AlGdO3 perovskite; PBE; maximum local moment m_max 6.80 μ_B; Js 0.00 T; ferromagnetic stabilization energy relative to the lowest competing magnetic order -4 meV per magnetic atom; vs experimental value: ordered moment = 6.1 μB (for Gd, below 0.83 of the Néel temperature, neutron diffraction)
ScMn9Si6 (Amm2); r2SCAN; maximum local moment m_max 3.44 μ_B; Js 1.34 T; modulus of the electron spin polarization P(EF) 16 %; ferromagnetic stabilization energy relative to the lowest competing magnetic order 18 meV per magnetic atom
Lu-Hf-Fe compound LuHfFe4 (F-43m); r2SCAN; maximum local moment m_max 2.49 μ_B; Js 0.93 T; modulus of the electron spin polarization P(EF) 21 %; ferromagnetic stabilization energy relative to the lowest competing magnetic order 130 meV per magnetic atom
Lu-Mn-Rh-Pd compound LuMnRhPd (F-43m); r2SCAN; maximum local moment m_max 4.19 μ_B; Js 0.80 T; modulus of the electron spin polarization P(EF) 22 %; ferromagnetic stabilization energy relative to the lowest competing magnetic order 29 meV per magnetic atom
CrCs4P4Si (P2/m); r²SCAN+rVV10; maximum local moment m_max 1.93 μ_B; Js 0.00 T; ferromagnetic stabilization energy relative to the lowest competing magnetic order -20 meV per magnetic atom
rubidium iron fluoride RbFeF4 (P4/mbm); r²SCAN+U; maximum local moment m_max 4.03 μ_B; Js 0.00 T; ferromagnetic stabilization energy relative to the lowest competing magnetic order -92 meV per magnetic atom
CuVF7 (P21/m); r²SCAN+U; maximum local moment m_max 0.75 μ_B; Js 0.00 T; ferromagnetic stabilization energy relative to the lowest competing magnetic order -31 meV per magnetic atom
iron vanadium oxide FeV3O8 (Cm); r²SCAN+U; maximum local moment m_max 3.88 μ_B; Js 0.00 T; ferromagnetic stabilization energy relative to the lowest competing magnetic order -41 meV per magnetic atom